Simulation summary

rev-vdW-DF2 predicts that Sc4HfCd5 (P4/mmm) has a calculated band gap of 0.00 eV.
SCAN+rVV10 gives Ba3Ga2Ge2 (Immm) (remark: doubtful: it includes the strain energy of another functional's geometry) a formation energy of -0.66 eV per atom.
TASK predicts that Ga2STe2 (Imm2) ((100) in-plane biaxial strain of -0.75%) has a hole mass (harmonic mean over directions) of 0.448 m_e.
DFT (PBEsol) predicts that TiRh4Zn2Ge (P4/mmm) ((001) in-plane biaxial strain of -2%) (remark: doubtful) has an energy relative to the unstrained cell of 6.158 meV/atom.
CHGNet 0.3.0 (machine-learned potential) gives CuAuBi2Te6 (Cm) (+1.6% [001] uniaxial strain) (remark: doubtful: it relaxed to a cell whose proportions differ from the given one's by over 8%) a volume of 32.7 Å³ per atom.
DFT (LDA) gives Ir2Pt5Ge3Si5 (R3m) a calculated band gap of 0.00 eV.
DFT (PBEsol) gives H4Hg2N2BrCl (Pmm2) ((001) in-plane biaxial strain of -1.2%) an energy relative to the unstrained cell of 0.804 meV/atom and a mean in-plane stress, positive in tension of -0.603 GPa.
MGGAC gives Sr2LiO2I (R-3m) a mean electron effective mass of 0.57 electron masses.
BEEF-vdW predicts that ZnAlAsSe (R3m) has a mean electron effective mass of 0.11 electron masses.
DFT (LDA) predicts that iron hemiboride (I4/mcm) (3 GPa) has a net magnetic moment of 1.01 μB per atom. Experiment gives Fe2B (I4/mcm) at ambient pressure a saturation moment per atom of 1.27 μB (extrapolated to 0 K).
DFT (r2SCAN) gives Sc2V3Rh (R-3m) a formation energy of -0.20 eV per atom.
DFT (r2SCAN) predicts that LiMgAu8Zn2Ga4 (I4/mmm) has a formation energy of -0.26 eV per atom.